Simulation summary

When the reaction [C4H9N]H* + HfCp(NMe2)3 → [C4H9N]Hf(C5H5)(NMe2)2* + HNMe2 (HfCp(NMe2)3 = (cyclopentadienyl)tris(dimethylamido)hafnium) at a full inhibitor layer of butylamine (bound by BuNH2 + OH* → C4H10N* + H2O; 4.2 per nm²) on a-HfO2 slab with 6.7 surface OH per nm² (1.19 nm² surface unit cell, gas-phase pressure of 10 Pa) is calculated with transition-state theory on ωB97M-V//r²SCAN+rVV10 (remark: not checked against measurements; a higher saddle may lie on the way; one patch of a glass that a learned potential made; with estimated vibrations), the log₁₀ of the net reaction rate per surface site (s⁻¹) at 150 °C, side reactions ignored is -30.3, the log₁₀ of the net reaction rate per surface site (s⁻¹) at 250 °C, side reactions ignored is -25.8 and the log₁₀ of the net reaction rate per surface site (s⁻¹) at 350 °C, side reactions ignored is -22.8.